1. gaseous Mn(MeCp)(CO)3, name: tricarbonyl(methylcyclopentadienyl)manganese: B2GP-PLYP-D3(BJ)//ωB97X-D3(BJ) (remark: not checked against measurements; the double hybrid and the other functionals disagree; spin-contaminated; a structure keeps a stray imaginary mode; the ion is at best metastable) anion vertical electron detachment energy (VEDE) -0.11 eV
2. anatase TiO₂ co-doped with 1 Sc substituting for Ti and 1 interstitial Li per 8 formula units, most stable arrangement identified, P1 cell fully relaxed at 0 GPa, ideal anatase axis convention with a ≤ b: r2SCAN+rVV10 (remark: not checked against measurements; functionals give different space groups; the cell is polar, so this may be a frozen ferroelectric's response; includes local shifts around the defects) ionic polarisation (point-charge model, formal valences) 2.9 μC/cm²
3. α-quartz SiO2 (P3221), N on O's site, charge 0, spin 1/2, about C1 symmetry, nucleus: O with 2 Si at 1.61 Å, 2.66 Å from the atom with the most spin: DD-PBE0 on HSE06 geometries isotropic ¹⁷O hyperfine constant A_iso -12.4 MHz, electron–nuclear dipolar coupling constant T for ¹⁷O (A∥ = A_iso + 2T) -3.99 MHz, nuclear quadrupole coupling constant of ¹⁷O -5.33 MHz, spin-up minus spin-down electron count in the atom's Voronoi cell 0.021 electrons
4. freestanding 6-cation-layer (100) slab cleaved from bulk C2/m β-Ga₂O₃, planes indexed in a 12.2 × 3.0 × 5.8 Å lattice, (2×1) surface mesh, loading of 2 HCl/35 Å² on each face: r2SCAN+rVV10 (remark: not checked against measurements; sensitive to the arrangement of H) magnitude of the vacuum-level step across the film 0.00 eV, ionization energy shift with respect to the bare film (referenced to the bulk band edge, average of both faces) 0.58 eV
5. bare Ru(0001), reaction Ru(chd)(CO)3 → C9H7O3Ru* + H* (by C-H scission; Ru(chd)(CO)3 = tricarbonyl(1,3-cyclohexadiene)ruthenium) at a full inhibitor layer of ethanol (bound by EtOH → C2H5O* + ½ H2; 5.7 per nm²), less one molecule per cell,, 1.57 nm² cell, gas at 10 Pa: transition-state theory on r2SCAN+rVV10 (remark: not checked against measurements; an unconfirmed saddle; assumes that the H is carried off; the inhibitors move aside, over an unknown barrier; with estimated vibrations) base-10 logarithm of the per-site net rate in s⁻¹ at 150 °C, assuming no competing reactions -2.4, base-10 logarithm of the per-site net rate in s⁻¹ at 250 °C, assuming no competing reactions -2.7, base-10 logarithm of the per-site net rate in s⁻¹ at 350 °C, assuming no competing reactions -2.8
6. 2H-WS2 (P63/mmc), interstitial H, 2H polytype, at the measured lattice, charge -1, Cs symmetry: r2SCAN H–S bond length at the defect 1.478 Å, net spin magnetic moment 0 Bohr magnetons
7. Lu-substituted wurtzite GaN (8.33% cation-site substitution), (0001) film, -2% biaxial strain, one Ga₄₄Lu₄N₄₈ SQS: r2SCAN+rVV10 (remark: not checked against measurements) unit-cell dimension a 3.157 Å, lattice constant c 5.271 Å
8. tetragonal molybdenum disilicide (I4/mmm), anti-site disordering, degree of long-range order η = 0.50, 1 for perfect order, 0 for a random alloy: LDA on PBEsol geometries (remark: run without spin, though such a defect may be magnetic; the lattice partly rebuilt itself on relaxing; a cell changed shape, which a film might not allow) DOS at EF 0.38 states/(eV atom), total energy per atom referenced to the perfect lattice 0.437 eV per atom
9. amorphous Ta₂O₅ surface with an OH density of 4.7 nm⁻², H2O adsorbed on a full inhibitor layer of bis(dimethylamino)dimethylsilane (bound by SiMe2(NMe2)2 + H* → SiC4H12N* + C2H7N; 3.1 per nm²), surface cell area 1.27 nm²: ωB97M-V//r2SCAN+rVV10 (remark: r2SCAN+rVV10 missed its lab check on layers' densities and losses; one patch of a glass that a learned potential made; the slab has a lower form) molecular E_ads, negative for exothermic adsorption -0.78 eV
10. amorphous In₂O₃ (a-In₂O₃), O atom (bonded to 3 In at 2.04 to 2.09 Å), undefected host, quenched structure no. 2: LAK on r2SCAN geometries (remark: such values missed their lab check; a learned potential made the glass) nuclear quadrupole coupling constant C_Q of ¹⁷O 4.83 MHz
11. amorphous Si₂₈B₆P₄O₇₅ (BPSG, 3 B : 2 P : 14 Si), one He atom, guest stationary in the most stable position of one cell, its centre 2.97 Å from the nearest atom of the empty glass, nearest guest–host pair He–O at 2.97 Å: r2SCAN+rVV10 (remark: the glass is a bond-switching model) Bader effective charge of helium -0.01 e, maximum atomic displacement of the glass 0.02 Å, deformation energy of the glass 0.00 eV
12. SnO2 (P42/mnm) with S on 3.12% of the O sites (1.7×10²¹ cm⁻³), periodic array of neutral dopants, at the undoped r2SCAN lattice, site symmetry m, no spin-orbit coupling: HSE06 on r2SCAN geometries (remark: not checked against measurements; another form is close in energy, and other methods may prefer it) cell volume times rms matrix element of the dopant potential between conduction states separated by 0.82 Å⁻¹ and lying 1.90 eV from the band edge 5 eV Å³